Computed values

tantalum pentoxide [#12] (uniaxial strain ε = -1.2% along [100]) was studied in r²SCAN, where its energy relative to the unstrained cell equals 0.609 meV/atom and its uniaxial stress, positive in tension equals -0.378 GPa. Ta₃Sn [#223] (+3% axial strain along [111] at fixed cross-section) was studied in PET-OMat-S (machine-learned potential), where its energy relative to the unstrained cell equals 10.59 meV/atom and its uniaxial stress, positive in tension equals 5.867 GPa. Within SevenNet-l3i5 (machine-learned potential), Nb₅Ag [#65] (uniaxial strain ε = -1.6% along [001]) is found to have an energy relative to the unstrained cell of 0.727 meV/atom and a uniaxial stress, positive in tension of -0.796 GPa. Within PET-MAD-S 1.6 (machine-learned potential), half-Heusler YNiSb (+1.6% biaxial strain parallel to (001), zero out-of-plane strain) is found to have an energy relative to the unstrained cell of 7.486 meV/atom and a mean in-plane stress, positive in tension of 3.376 GPa. Within PET-MAD-S 1.6 (machine-learned potential), Nb2VNi [Ama2] (+1.6% uniaxial strain along [010]) is found to have an energy relative to the unstrained cell of 1.865 meV/atom and a uniaxial stress, positive in tension of 2.421 GPa. Within GGA-PBEsol, Na₂AuGaF₆ [#12] (biaxially strained by -1% in the (100) plane) is found to have an energy relative to the unstrained cell of 0.736 meV/atom and a mean in-plane stress, positive in tension of -0.481 GPa. Within PET-OMAD-S (machine-learned potential), ordered Hf₁.₅Ti₀.₅CS [#164] (+2.4% biaxial strain parallel to (0001), zero out-of-plane strain) is found to have an energy relative to the unstrained cell of 19.22 meV/atom and a mean in-plane stress, positive in tension of 8.766 GPa. ordered MgGeP₁.₅As₀.₅ [#6] (uniaxial strain ε = -2% along [001]) was studied in SevenNet-0 (machine-learned potential), where its energy relative to the unstrained cell equals 1.236 meV/atom and its uniaxial stress, positive in tension equals -0.832 GPa.